Calculated properties

Formula; Symmetry; System; Theory; Remark; Result
corundum (alumina); -; C_{O}, defect charge -1, spin moment 1 μB, scattering by free carriers excluded, direction-averaged; r2SCAN + T-matrix and Boltzmann transport; "this method missed its lab check on dopants that give free carriers; the defect's scattering is probably a little low; leaves out scattering by the defect's spin or reorientation"; defect density threshold for 10% suppression of κph at room temperature 1.6e+20 per cm³
diamond cubic Si; Fd-3m; S on Si's site, charge +2, no free-carrier scattering; HSE06 (partly with r2SCAN force constants) + T-matrix and Boltzmann transport; "the same calculation in r2SCAN missed its lab check on dopants that give free carriers; from a small supercell, whose images affect the defect strongly"; "defect density threshold for 10% suppression of κph at room temperature 3e+19 per cm³; defect density threshold for 50% suppression of κph at room temperature 5.4e+20 per cm³"
rock-salt magnesium oxide; -; H_{i}, charge state -1, free-carrier scattering neglected; r2SCAN + T-matrix and Boltzmann transport; "this method missed its lab check on dopants that give free carriers; the defect's scattering is probably a little low"; "defect density threshold for 10% suppression of κph at room temperature 2.9e+19 per cm³; defect density threshold for 50% suppression of κph at room temperature 4.2e+20 per cm³"
zinc-blende indium phosphide; F-43m, cubic; S_{P}, charge state +1, free-carrier scattering neglected; r2SCAN + T-matrix and Boltzmann transport; "this method missed its lab check on dopants that give free carriers; the defect's scattering is probably a little low"; "defect density threshold for 10% suppression of κph at room temperature 2.2e+19 per cm³; defect density threshold for 50% suppression of κph at room temperature 3.5e+20 per cm³"
indium gallium zinc oxide; R3m, rhombohedral; Au_{Ga}, ordered structural model, uncharged defect, orientation-averaged; PBEsol (partly with r2SCAN force constants) + T-matrix and Boltzmann transport; "the same calculation in r2SCAN missed its lab check; the real, disordered material conducts heat much less well"; "defect density threshold for 10% suppression of κph at room temperature 1.6e+19 per cm³; defect density threshold for 50% suppression of κph at room temperature 3.3e+20 per cm³"
bixbyite In2O3; Ia-3; S on O's site, neutral; r2SCAN + T-matrix and Boltzmann transport; this method missed its lab check; defect density threshold for 10% suppression of κph at room temperature 9.9e+19 per cm³
zinc-blende silicon carbide; -; Hf_{C}, net charge +2, off-centre Hf in the optimised geometry, akin to an interstitial with an adjacent vacancy, scattering by mobile carriers omitted; HSE06 (partly with r2SCAN force constants) + T-matrix and Boltzmann transport; "the same calculation in r2SCAN missed its lab check on dopants that give free carriers; the defect's scattering is probably a little low; may not be converged in the phonon mesh; from a small supercell, whose images affect the defect strongly"; "defect density threshold for 10% suppression of κph at room temperature 8e+17 per cm³; defect density threshold for 50% suppression of κph at room temperature 1.6e+19 per cm³"
wurtzite AlN; P63mc; Ti on Al's site, charge +1, no free-carrier scattering, averaged over directions; PBEsol (partly with r2SCAN force constants) + T-matrix and Boltzmann transport; "the same calculation in r2SCAN missed its lab check on dopants that give free carriers; the defect's scattering is probably a little low"; "defect density threshold for 10% suppression of κph at room temperature 1.8e+19 per cm³; defect density threshold for 50% suppression of κph at room temperature 2.6e+20 per cm³"
BN; F-43m; Si on N's site, charge -1, no free-carrier scattering; r2SCAN + T-matrix and Boltzmann transport; "this method missed its lab check on dopants that give free carriers; the defect's scattering is probably a little low"; "defect density threshold for 10% suppression of κph at room temperature 8.6e+18 per cm³; defect density threshold for 50% suppression of κph at room temperature 1.8e+20 per cm³"
zinc-blende Ge0.5Si0.5; -; Ca_{Si}, chemically ordered cell, net defect charge -2, Ca relaxes away from the substitutional site, carrier scattering of phonons omitted; r2SCAN + T-matrix and Boltzmann transport; "this method missed its lab check on dopants that give free carriers; the real, disordered material conducts heat much less well"; "defect density threshold for 10% suppression of κph at room temperature 8.1e+17 per cm³; defect density threshold for 50% suppression of κph at room temperature 1.7e+19 per cm³"
zinc-blende GaAs; F-43m; Sn on As's site, charge -1, no free-carrier scattering; r2SCAN + T-matrix and Boltzmann transport; "this method missed its lab check on dopants that give free carriers; the defect's scattering is probably a little low"; "defect density threshold for 10% suppression of κph at room temperature 2.3e+19 per cm³; defect density threshold for 50% suppression of κph at room temperature 4.7e+20 per cm³"
zinc-blende aluminum phosphide; -; As_{Al}, charge state +2, free-carrier scattering neglected; HSE06 (partly with r2SCAN force constants) + T-matrix and Boltzmann transport; "the same calculation in r2SCAN missed its lab check on dopants that give free carriers; the defect's scattering is probably a little low"; "defect density threshold for 10% suppression of κph at room temperature 1.1e+19 per cm³; defect density threshold for 50% suppression of κph at room temperature 1.5e+20 per cm³"
monoclinic hafnium oxide; P21/c, monoclinic; vacancy on the Hf sublattice, direction-averaged, defect charge -4, carrier-phonon scattering not included; r2SCAN + T-matrix and Boltzmann transport; "this method missed its lab check on dopants that give free carriers; the defect's scattering is probably a little low; the change in the bonds probably reaches beyond the atoms calculated; the host's anharmonic force constants fit less well than usual; a lower structure may have been missed; this charge state may not be the stable one"; "defect density threshold for 10% suppression of κph at room temperature 1.5e+19 per cm³; defect density threshold for 50% suppression of κph at room temperature 2.1e+20 per cm³"
rutile tin dioxide; P42/mnm, tetragonal; vanadium substituting for Sn, direction-averaged, defect charge +1, carrier-phonon scattering not included; HSE06 (partly with r2SCAN force constants) + T-matrix and Boltzmann transport; "the same calculation in r2SCAN missed its lab check on dopants that give free carriers; the defect's scattering is probably a little low; the change in the bonds probably reaches beyond the atoms calculated; rough, as an atom is too loosely held to be harmonic"; "defect density threshold for 10% suppression of κph at room temperature 3.2e+19 per cm³; defect density threshold for 50% suppression of κph at room temperature 4.5e+20 per cm³"
c-boron phosphide; -; Cr_{i}, charge-neutral; HSE06 (partly with r2SCAN force constants) + T-matrix and Boltzmann transport; "the same calculation in r2SCAN missed its lab check; from a small supercell, whose images affect the defect strongly"; "defect density threshold for 10% suppression of κph at room temperature 2.6e+18 per cm³; defect density threshold for 50% suppression of κph at room temperature 3.9e+19 per cm³"
cubic boron arsenide; F-43m, cubic; C_{B}, charge state +1, free-carrier scattering neglected; HSE06 (partly with r2SCAN force constants) + T-matrix and Boltzmann transport; the same calculation in r2SCAN missed its lab check on dopants that give free carriers; "defect density threshold for 10% suppression of κph at room temperature 7.9e+18 per cm³; defect density threshold for 50% suppression of κph at room temperature 8.5e+19 per cm³"
diamond-cubic germanium; -; F_{i}, charge state -1, free-carrier scattering neglected; PBEsol (partly with r2SCAN force constants) + T-matrix and Boltzmann transport; "the same calculation in r2SCAN missed its lab check on dopants that give free carriers; the host's gap nearly or wholly closes in this functional"; defect density threshold for 10% suppression of κph at room temperature 3.9e+19 per cm³
C; Fd-3m; Zr on C's site, neutral; HSE06 (partly with r2SCAN force constants) + T-matrix and Boltzmann transport; "the same calculation in r2SCAN missed its lab check; from a small supercell, whose images affect the defect strongly"; "defect density threshold for 10% suppression of κph at room temperature 8.6e+17 per cm³; defect density threshold for 50% suppression of κph at room temperature 1.3e+19 per cm³"
tetragonal germanium dioxide; -; S_{O}, charge state 0, orientational average; PBEsol (partly with r2SCAN force constants) + T-matrix and Boltzmann transport; the same calculation in r2SCAN missed its lab check; "defect density threshold for 10% suppression of κph at room temperature 4.1e+19 per cm³; defect density threshold for 50% suppression of κph at room temperature 6.5e+20 per cm³"
corundum-type gallium oxide; -; B_{Ga}, uncharged defect, boron relaxed away from the ideal site, mean over crystal directions; r2SCAN + T-matrix and Boltzmann transport; "this method missed its lab check; the change in the bonds probably reaches beyond the atoms calculated"; "defect density threshold for 10% suppression of κph at room temperature 5.8e+19 per cm³; defect density threshold for 50% suppression of κph at room temperature 1e+21 per cm³"
3C-gallium phosphide; -; C_{Ga}, charge state +1, free-carrier scattering neglected; PBEsol (partly with r2SCAN force constants) + T-matrix and Boltzmann transport; "the same calculation in r2SCAN missed its lab check on dopants that give free carriers; the defect's scattering is probably a little low"; "defect density threshold for 10% suppression of κph at room temperature 9.4e+18 per cm³; defect density threshold for 50% suppression of κph at room temperature 1.3e+20 per cm³"
wurtzite GaN; P63mc; Li on Ga's site, charge -2, no free-carrier scattering, averaged over directions; PBEsol (partly with r2SCAN force constants) + T-matrix and Boltzmann transport; "the same calculation in r2SCAN missed its lab check on dopants that give free carriers; the defect's scattering is probably a little low"; "defect density threshold for 10% suppression of κph at room temperature 9.2e+18 per cm³; defect density threshold for 50% suppression of κph at room temperature 1.4e+20 per cm³"